- amorphous Si₃N₄, surface groups: 4.3 NH₂/nm² + 4.3 NH/nm², reaction [C5H7O2]* + Mo(C6H6)2 → [C5H7O2]Mo(C6H6)* + C6H6 at a full inhibitor layer of acetylacetone (enol) (bound by Hacac + NH2* → C5H7O2* + NH3; 3.4 per nm²), 1.16 nm² cell: r²SCAN+rVV10 (remark: not checked against measurements; a structure isn't fully relaxed; from a constrained structure, not a true saddle; its edge-sharing tetrahedra may be unusually reactive; one patch of a glass that a learned potential made; the slab has a lower form; the top may be a constrained point on the way into the layer) transition-state energy (relative to the separated reactants) 1.09 eV
- H-covered Si(110) surface, apart from the reacting sites, reaction SiHCl(g) → SiHCl* (addition to dangling bonds; the Si atom bridges the two sites) at two bonded surface atoms (bare Si and bare Si), 1.25 nm² cell: HSE06-D3(BJ)//r²SCAN+rVV10 (remark: not checked against measurements) reaction energy (from the separated reactants to the product) -3.04 eV
- gaseous CHCl=CHCl, name: (Z)-1,2-dichloroethylene: PBE0-D3(BJ)//ωB97X-D3(BJ) (remark: the ion is twisted about the double bond) adiabatic ionization energy 9.28 eV
- amorphous oxide of In and Zn in the atomic ratio 1:1, In atom (bonded to 6 O; to 5 O without the defect; 2.59 Å from the defect) at interstitial H (charge +1; as a hydroxyl; nearest metals In at 2.6 Å, In at 2.6 Å, In at 2.7 Å, In at 2.8 Å and In at 2.8 Å): r2SCAN (remark: not checked against measurements; a learned potential made the glass; includes a lasting rearrangement of the glass; without the cell's charged background, about 0.2 eV higher per unit of positive charge; with the core hole its sign may differ) initial-state In 1s binding-energy shift (relative to its element's mean in the defect-free film) 0.55 eV, initial-state In 1s binding-energy shift (relative to the same atom without the defect) 0.17 eV